Calculations on Ru2CSi (P21, monoclinic) with MACE-MPA-0 (machine-learned potential) yield a formation energy per atom of 0.10 eV per atom.
With PBEsol, we obtain for YSiGeNbO8 (I-4m2, tetragonal) a formation energy per atom of -2.73 eV per atom.
With RPBE, we obtain for ZrHfSi2 (P21/m) (remark: doubtful: it includes the strain energy of another functional's geometry) a formation energy per atom of -0.84 eV per atom.
Calculations on MgPdO2 (Pmna) with PBEsol (remark: doubtful: it includes the strain energy of another functional's geometry) yield a formation energy per atom of -1.46 eV per atom.
Calculations on FeCo3Ni (R3m, rhombohedral) with LDA (remark: doubtful: it includes the strain energy of another functional's geometry) yield a formation energy per atom of 0.08 eV per atom.
Calculations on KRbAu2O4 (Amm2, orthorhombic) with LDA (remark: doubtful: it relaxed to a cell whose proportions differ from the given one's by over 8%) yield a formation energy per atom of -1.05 eV per atom.
Calculations on VS2 (Pa-3, cubic) with AM05 (remark: doubtful: it includes the strain energy of another functional's geometry) yield a formation energy per atom of -0.67 eV per atom.
Calculations on perovskite InCrO3 with PBE (remark: not the ground state; doubtful: it includes the strain energy of another functional's geometry) yield a formation energy per atom of -1.71 eV per atom.
With PET-OMAD-S (machine-learned potential), we obtain for YScB4N6 (Cm, monoclinic) a formation energy per atom of -1.30 eV per atom.
Calculations on Zr3SiO8 (R-3m, rhombohedral) with LDA yield a formation energy per atom of -3.50 eV per atom.
With LDA, we obtain for CSi9 (I-4m2) a formation energy per atom of 0.17 eV per atom.
With PBE, we obtain for ZnV2O6 (C2/m) a formation energy per atom of -2.15 eV per atom.
With PBE, we obtain for a two-dimensional crystal of ScSbSeTe2 a formation energy per atom of -0.75 eV per atom.
With PBE, we obtain for Co3Al2C (P4332, cubic) a formation energy per atom of -0.17 eV per atom.
With PBE+U, we obtain for Ag2CrF5 (C2/c, monoclinic) a formation energy per atom of -2.16 eV per atom.
With MACE-MPA-0 (machine-learned potential), we obtain for Ti2NiAl5 (P2) a formation energy per atom of -0.25 eV per atom.
With r2SCAN+rVV10, we obtain for K2PbSnBr6 (P4/mmm, tetragonal) a formation energy per atom of -1.44 eV per atom.
Calculations on ScPS2Te2 (C2, monoclinic) with PBE+D3(BJ) yield a formation energy per atom of -0.60 eV per atom.
Calculations on YInAl2O6 (P-3m1) with PBEsol yield a formation energy per atom of -2.86 eV per atom.
Calculations on RuNi3Si4 (Pm, monoclinic) with PBE yield a formation energy per atom of -0.54 eV per atom.
With MACE-MPA-0 (machine-learned potential), we obtain for GaBiTe4 (P2/m) (remark: doubtful: it includes the strain energy of another functional's geometry) a formation energy per atom of -0.08 eV per atom.
With LDA, we obtain for AlB2N3 (R-3c, rhombohedral) (remark: doubtful: it includes the strain energy of another functional's geometry) a formation energy per atom of -1.28 eV per atom.
Calculations on Sn2CGe (R3m, rhombohedral) with PBEsol yield a formation energy per atom of 0.64 eV per atom.
Calculations on InAlPBi (P3m1, trigonal) with MACE-MPA-0 (machine-learned potential) yield a formation energy per atom of -0.05 eV per atom.
Calculations on GaAlTe3 (C2/m, monoclinic) with rev-vdW-DF2 (remark: doubtful: it includes the strain energy of another functional's geometry) yield a formation energy per atom of -0.27 eV per atom.
Calculations on SnHg2SeTe2 (P3m1) with rev-vdW-DF2 yield a formation energy per atom of -0.17 eV per atom.
With SevenNet-l3i5 (machine-learned potential), we obtain for Ti4CoAl7 (Imm2, orthorhombic) a formation energy per atom of -0.45 eV per atom.
With PET-OMat-S (machine-learned potential), we obtain for Sn3Ge3Pb4 (Imm2, orthorhombic) a formation energy per atom of 0.19 eV per atom.
Calculations on LiTlBr2 (P4/mmm, tetragonal) with PET-OMAD-S (machine-learned potential) yield a formation energy per atom of -1.10 eV per atom.
Calculations on NbW2Ge6 (C222, orthorhombic) with r²SCAN (remark: doubtful: it includes the strain energy of another functional's geometry) yield a formation energy per atom of 0.03 eV per atom.
With PBE+U, we obtain for BaSrMn4O8 (Immm, orthorhombic) a formation energy per atom of -2.31 eV per atom.
Calculations on Hg4STe3 (P-4m2) with r²SCAN (remark: doubtful: it includes the strain energy of another functional's geometry) yield a formation energy per atom of -0.17 eV per atom.